First-principles data

Within SevenNet-0 (machine-learned potential), face-centered cubic gold (biaxial ε∥ = -1.5%, (111) plane) is found to have an energy relative to the unstrained cell of 1.294 meV/atom and a mean in-plane stress, positive in tension of -0.814 GPa.

Al (P6/mmm) was studied in DFT-PBEsol, where its density of states within about 0.2 eV of the Fermi level equals 0.442 states/eV per atom and its mean Fermi velocity equals 13.50 10⁵ m/s.

Within DD-PBE0, Sr4SeTe3 (Cmmm, orthorhombic) is found to have a calculated smallest direct gap of 2.837 eV.

Sc2ZnGeN4 (Pm, monoclinic) was studied in DFT (LDA), where its formation energy equals -1.21 eV per atom.

Within DFT-PBEsol, InMg2KSe2S2 (Fmm2, orthorhombic) is found to have an elastic Debye temperature of 195.8 K.

Within r²SCAN+D3(BJ), β-V2O5 (P21/m) (+2.4% biaxial strain in the (001) plane) is found to have a lowest optical phonon at the zone centre (negative if imaginary) of 80.06 cm⁻¹.

InPd (P6_3/mmc, hexagonal) (at the lattice parameters of AuIn) was studied in TM, where its density of states within about 0.2 eV of the Fermi level equals 0.396 states/eV per atom and its mean Fermi velocity equals 8.404 10⁵ m/s.

CuAgY2 (P4/mmm, tetragonal) was studied in DFT-r2SCAN, where its resistivity at 300 K equals 19.8 μΩ cm.

ilmenite nickel titanate (uniaxial [0001] strain of -1%) was studied in DFT-HSE06 (remark: not the ground state), where its lowest optical phonon at the zone centre (negative if imaginary) equals 193.7 cm⁻¹.

Within r²SCAN+D3(BJ), TaWSe3S (Pm) (+1.5% biaxial strain in the (001) plane) (remark: without LO-TO splitting) is found to have a highest zone-center phonon frequency of 360 cm⁻¹.

Within mBEEF, Al2InLuO6 (P-3m1, trigonal) is found to have a hole mass (harmonic mean over directions) of 1.731 m_e.

CuMo3 (Cmmm, orthorhombic) was studied in PET-OMAD-S (machine-learned potential) (remark: without LO-TO splitting), where its highest zone-center phonon frequency equals 264 cm⁻¹.

AlInN2 (P-4m2) was studied in DFT-r2SCAN, where its volume equals 12.8 Å³ per atom.

Within r²SCAN+rVV10, Fr2Rb2CuAg3Te4 (Cm) is found to have a hole mass (harmonic mean over directions) of 0.181 m_e and an energy of mixing from FrRbAg2Te2 and FrRbCu2Te2 in the P-3m1 structure of 10.42 meV/atom.

Ni7Ag (P4/mmm, tetragonal) was studied in rVV10+SOC, where its density of states within about 0.2 eV of the Fermi level equals 1.478 states/eV per atom, its largest spin moment on one atom equals 0.634 μB and its largest orbital moment on one atom, in size equals 0.050 μB.

Within r²SCAN+rVV10, WNbSSe3 (P3m1, trigonal) (biaxial ε∥ = -0.8%, (0001) plane) is found to have a calculated band gap of 0.00 eV.